First-principles data

[RPBE] Ge dangling bond back-bonded to three Ge atoms near the GeO2/Ge(001) interface, 0.9 Å into the Ge from interface 1, total charge 0, reaction: among the atoms of Ge• + NH3, a step that breaks Ge-Ge and N-H and forms Ge-H and Ge-N (remark: one path at one site in one model; a more direct path may be much lower; may include a change elsewhere in the stack; more than one step, with one saddle converged; not checked against measurements): forward activation energy = 2.54 eV
[HSE06 hybrid DFT] Si dangling bond back-bonded to three Si atoms near the HfSiO4/Si(001) interface, 0.6 Å into the Si from interface 1, the upper (001) face of Si against HfSiO4, total charge +1, reaction: Si-H + H in a bond of the channel → bare Si + H2 (remark: one path at one site in one model; the H2 is bound to the site; the reactants have a lower arrangement; this method missed its lab check): forward activation energy = 0.78 eV, energy change of the reaction (products minus reactants) = 0.28 eV
[HSE06 hybrid DFT] an As dangling bond (backed by two Ga and one As) near the interface of Al2O3 on As-terminated GaAs(001), 1.6 Å into the GaAs from interface 2, the lower As-terminated (001) face of GaAs against Al2O3, total charge +1, reaction: As-H + H in a bond of the channel → bare As + H2 (remark: one path at one site in one model; a route with other bond changes is lower; the bonds that change differ from those named; an end point may not be fully relaxed; not checked against measurements): forward activation energy = 2.13 eV, reverse barrier = 0.82 eV
[r2SCAN meta-GGA] defect-free O site near the all-amorphous interface of HfO2 on In2O3, 0.0 Å into the amorphous HfO2 from interface 1, total charge +1, reaction: O-H → H on another O, sought towards the channel's middle (remark: one path at one site in one model; the top is that of the reactants' approach, before the bond breaks; may include a change elsewhere in the stack; not checked against measurements): forward activation energy = 0.20 eV, reverse barrier = 0.76 eV
[r2SCAN meta-GGA] regular O atom near the interface of amorphous SiO2 on rutile SnO2(101), 3.7 Å into the amorphous SiO2 from interface 1, total charge +1, reaction: O-H → H on another O, sought towards the channel's middle (remark: one path at one site in one model; a higher saddle may be missing; the reactants have a lower arrangement; not checked against measurements): forward activation energy = 0.56 eV
[r2SCAN meta-GGA] dangling bond on a Ga atom back-bonded to two As and one O, near the interface between Al2O3 and In0.5Ga0.5As(001) terminated by cations, 0.5 Å into the In0.5Ga0.5As from interface 2, the lower cation-terminated (001) face of In0.5Ga0.5As against Al2O3, total charge 0, reaction: Ga-H → bare Ga + H on a nearby anion (remark: one path at one site in one model; not checked against measurements): forward activation energy = 1.13 eV
[RPBE] an O dangling bond (backed by one Al) near the interface of amorphous Al2O3 on monolayer MoS2, 0.9 Å into the amorphous Al2O3 from interface 2, total charge 0, reaction: O-H → bare O + H on a nearby anion (remark: one path at one site in one model; a route with other bond changes is lower; not checked against measurements): forward activation energy = 3.10 eV, reverse barrier = 0.20 eV
[r2SCAN meta-GGA] N DB (backed by 2 Si) near the Si(110)/nitrided SiO2 interface, 0.3 Å into the amorphous SiO2 from interface 2, total charge 0, reaction: N-H → bare N + H on a nearby anion (remark: one path at one site in one model; not checked against measurements): forward activation energy = 2.30 eV